Simulation summary

VNbC2 [R-3m], neutral C vacancy, 28-atom cell, from the pure elements
functional: PET-OMAD-S (machine-learned potential)
formation energy: -0.5 eV

LuNbO4 [P21]
functional: MACE-MPA-0 (machine-learned potential)
formation energy: -3.2 eV/atom